Simulation summary

* the gas-phase reaction AlH(CH3)2 → Al(CH3) + CH4: RPBE//PBE0-D3(BJ) (remark: the same calculation in ωB97M-V missed its lab check on main-group barriers) activation enthalpy at 298 K (one step) 270.5 kJ/mol